Calculated properties

1. a Si dangling bond (backed by two O and one Si) near the interface of SiO2 on Si(110), 1.4 Å into the amorphous SiO2 from interface 1: HISS (remark: one site in one model; the same calculation in HSE06 missed its lab check) (+1/0) charge transition level above the Si VBM 0.77 eV